Simulation summary

crystal; system; theory; remark; distance from S to the nearest host atom [Å]; nearest-neighbour count of S
excess sulfur atom in a-Ti35Si22N43; mean over cells, at the highest saddle of the easiest endless path; DFT-r2SCAN; a learned potential made the glass; 2.17; 5.7